Calculated properties

r2SCAN+rVV10 run on amorphous SiO2 with a surface OH density of 4.1 nm⁻², etch step (*O)3SiF + HCOOH(g) → (*O)2SiF(OCHO) + *OH (HCOOH breaking the Si-O back bond), Si center, neighbors before reaction F (1.59 Å), O (1.60 Å), O (1.61 Å) and O (1.63 Å), scission of the 1.63 Å bond, 1.45 nm² cell (remark: one patch of a glass that a learned potential made; one site of one small amorphous model; the reference surface relaxed to a lower form; the surface is metastable, as it has a lower form) finished: equilibrium length of the product's new Si-O bond = 1.64 Å, equilibrium length of the product's new O-H bond = 0.97 Å